r²SCAN predicts that RaCuH2 (I4/mcm) has an enthalpy of formation of -0.19 eV per atom.